DFT results

When a free-standing HfO2 slab (parent phase: polar orthorhombic Pca21, orientation: (001), cation layers: 7) (polar axis [001], no adsorbates, faces labeled by the initial (as-cut) polarization direction) is calculated with r²SCAN+rVV10 (remark: not checked against measurements; the film left that phase as it relaxed, and what it became depends on the search), the excess stress per surface in the direction of the 5.01 Å cell edge (positive values tensile) is -0.50 N/m, the excess stress per surface transverse to the 5.01 Å cell edge (positive values tensile) is 4.93 N/m and the excess shear stress per face along the 5.01 Å cell edge (absolute value) is 0.74 N/m.